Simulation summary

| Crystal | Space group | Method | Remark | Result |
|---|---|---|---|---|
| AsB4N3 | P-6m2 | MACE-MPA-0+D3(BJ) (machine-learned potential) | without LO-TO splitting | highest optical phonon frequency at Γ 1560 cm-1 |
| AlInSb2 | P-4m2 | DFT-PBEsol | doubtful | c-axis length 6.337 angstrom |
| A15 Nb3Si | Pm-3n | SCAN | - | near-Fermi-level density of states (DOS, window half-width ≈ 0.2 eV) 1.260 states/eV per atom |
| AlCu2GaS4 | I-4 | MACE-MPA-0 (machine-learned potential) | - | cell volume per atom 19 Å³/atom |